crystal & symmetry & functional & result \\
\hline
AgIn$_{4}$SnSe$_{8}$ & R3m & r2SCAN+rVV10 & electrons per atom (filled shells, Ag 4d) 9.8; band centre from the Fermi level (filled shells, Ag 4d) -4.22 eV; electrons per atom (filled shells, In 5s) 1.0; band centre from the Fermi level (filled shells, In 5s) -6.86 eV; electrons per atom (filled shells, In 5p) 1.6; electrons per atom (filled shells, Sn 5s) 1.5 \\
CaGeO$_{3}$ & C2/c & r²SCAN & electrons per atom (filled shells, Ge 4s) 0.6; band centre from the valence band top (filled shells, Ge 4s) -7.09 eV; electrons per atom (filled shells, Ge 4p) 1.0; band centre from the valence band top (filled shells, Ge 4p) -3.62 eV; electrons per atom (filled shells, O 2p) 5.1; band centre from the valence band top (filled shells, O 2p) -1.85 eV \\
Na$_{2}$HfTe$_{3}$O$_{12}$ & R-3m & r²SCAN & electrons per atom (filled shells, Hf 5d) 1.7; band centre from the valence band top (filled shells, Hf 5d) -3.07 eV; electrons per atom (filled shells, Te 5s) 0.7; band centre from the valence band top (filled shells, Te 5s) -9.69 eV; electrons per atom (filled shells, Te 5p) 1.2; band centre from the valence band top (filled shells, Te 5p) -5.60 eV \\
Fe3Si4 & C2/m & r²SCAN & electrons per atom (filled shells, Fe 3d) 6.9; band centre from the Fermi level (filled shells, Fe 3d) -2.59 eV; electrons per atom (filled shells, Si 3p) 2.8; band centre from the Fermi level (filled shells, Si 3p) -3.99 eV \\